[ωB97M-V//r²SCAN+rVV10] α-AlF3(01-12) at its sixfold site, reaction Al(THF)* + 3 F* → Al vacancy + AlF3(THF)(g) at a top Al atom (originally bonded to 6 F), 1.92 nm² cell (remark: not checked against measurements; a state may be metastable): E_des of the etch product = 5.63 eV